DFT results

Task: estimate the r²SCAN+rVV10 result for SnCl2-adsorbed α-cristobalite SiO2 (101) surface, 4.9 single silanol groups/nm² (adsorbed without dissociation, 0.61/nm²) (remark: this method missed its lab check).
Answer: adsorption energy (negative if bound) -1.11 eV